Computed values

Compound	Symmetry	System	Theory	Remark	Result
Zn₃Y	Pm3̄m	-	HSE	-	lowest optical phonon frequency at Γ (imaginary shown as negative) 64.98 cm-1
Be3MgTe4	P-43m	-	GFN1-xTB (tight binding)	-	lowest optical phonon frequency at Γ (imaginary shown as negative) 99.08 cm-1
Ti₆Al₂P	P6̄2m	-	PET-OMat-S (machine-learned potential)	-	lowest optical phonon frequency at Γ (imaginary shown as negative) 147.2 cm-1
KNaAg2C4N4	P2/m	at 4 GPa	PBE0	-	lowest optical phonon frequency at Γ (imaginary shown as negative) 32.69 cm-1
yttrium orthoniobate (YNbO₄)	P2/c	-1.2% uniaxial deformation along [100]	HSE	-	lowest optical phonon frequency at Γ (imaginary shown as negative) 134.2 cm-1
zeta′-Au₅Sn	-	+1.5% uniaxial deformation along [0001]	GGA-PBEsol	-	lowest optical phonon frequency at Γ (imaginary shown as negative) 37.95 cm-1
Mg₃Hf₂TiIr₃Ga₃	Imm2	(001) plane strained biaxially by +1.2%	GGA-PBEsol	-	lowest optical phonon frequency at Γ (imaginary shown as negative) 59.78 cm-1
AgCuTlInTe₄	I4̄	-	r²SCAN	-	lowest optical phonon frequency at Γ (imaginary shown as negative) 33.79 cm-1
ordered InP₀.₈₇₅As₀.₁₂₅	F4̄3m	-	GGA-PBEsol	-	lowest optical phonon frequency at Γ (imaginary shown as negative) 47.78 cm-1
K₂InH₅	P4/mmm	-	PBEsol+D3(BJ)	-	lowest optical phonon frequency at Γ (imaginary shown as negative) 72.42 cm-1
In₄PAsSb₂	Pmm2	-	PET-OMat-S (machine-learned potential)	-	lowest optical phonon frequency at Γ (imaginary shown as negative) 33.90 cm-1; κl,avg (300 K) 7.957 W/m-K; mean phonon thermal conductivity κph at 300 K, excluding phonon-isotope scattering 7.981 W/m-K
molybdenum monophosphide (MoP)	P6̄m2	+2.4% uniaxial deformation along [11̄00]	GGA-PBEsol	-	lowest optical phonon frequency at Γ (imaginary shown as negative) 401.0 cm-1
MgLa2Y	P4/mmm	-	GGA-PBEsol	-	lowest optical phonon frequency at Γ (imaginary shown as negative) 27.67 cm-1
Mg₃GeS₄	I4̄2m	in the Mg₃GeSe₄ lattice	r²SCAN	-	lowest optical phonon frequency at Γ (imaginary shown as negative) 107.7 cm-1; direction-averaged optical dielectric constant 4.726; static refractive index n(0) averaged over directions 2.174; birefringence (ne − no) -0.036
TaPd6Al	P4/mmm	-	GGA-PBEsol	-	lowest optical phonon frequency at Γ (imaginary shown as negative) 108.2 cm-1
Ca₂IrH₅	I4mm	in the Sr₂IrH₅ lattice	GGA-PBEsol	-	lowest optical phonon frequency at Γ (imaginary shown as negative) 107.4 cm-1
AuSn₂	Pnnm	-	rev-vdW-DF2	doubtful: it relaxed to a cell whose proportions differ from the given one's by over 8%	lowest optical phonon frequency at Γ (imaginary shown as negative) 48.68 cm-1
Fr₂AuCl₅	P4/mmm	in the Fr₂CuCl₅ lattice	HSE	-	lowest optical phonon frequency at Γ (imaginary shown as negative) -233.2 cm-1
Ti₂PdNiZn₂In₂	P4̄m2	-	MACE-MPA-0 (machine-learned potential)	-	lowest optical phonon frequency at Γ (imaginary shown as negative) -31.77 cm-1
ScZrN₂	P4/mmm	-	GGA-PBEsol	-	lowest optical phonon frequency at Γ (imaginary shown as negative) 247.4 cm-1
Si5C	P-6m2	-3% uniaxial strain along [1-100]	PET-OMAD-S (machine-learned potential)	-	lowest optical phonon frequency at Γ (imaginary shown as negative) 60.37 cm-1
SrMg₂InSn	I4mm	+1.8% shear, axes [110] and [001]	GGA-PBEsol	-	lowest optical phonon frequency at Γ (imaginary shown as negative) 69.51 cm-1
ZrZnIn₂	P4/mmm	P = 1.5 GPa	HSE	-	lowest optical phonon frequency at Γ (imaginary shown as negative) 111.4 cm-1
GaAl2B2N5	Cm	+5.4% shear strain between [001] and [010]	GGA-PBEsol	-	lowest optical phonon frequency at Γ (imaginary shown as negative) 171.7 cm-1